DFT results

- LaPdRhSn (P-6m2): r²SCAN partial DOS of La 5d states at E_F per eV and La atom 0.51, partial DOS of La 4f states at E_F per eV and La atom 0.069, partial DOS of Rh 4d states at E_F per eV and Rh atom 0.40, partial DOS of Pd 4d states at E_F per eV and Pd atom 0.16, partial DOS of Sn 5s states at E_F per eV and Sn atom 0.026, partial DOS of Sn 5p states at E_F per eV and Sn atom 0.57
- Ag2NiV2Te6 (P-1): r2SCAN+rVV10 nearest-neighbour Ni–Te distance 2.57 angstrom, nearest-neighbour Ag–Te distance 2.67 angstrom, nearest-neighbour V–Te distance 2.69 angstrom
- NaPSe4 (Ama2): r2SCAN+rVV10 shifted to the HSE06 gap refractive index along the a axis at 589 nm 1.12, n_b(589 nm) 3.41, refractive index for 589 nm light polarised parallel to the c-axis 2.62
- K2PdPo2 (Immm): r2SCAN+rVV10 distance to the convex hull 10 meV per atom, cohesive energy of the solid 2.99 eV atom⁻¹, density 5.87 g/cm³, heat of formation with spin-orbit effects included -0.686 eV atom⁻¹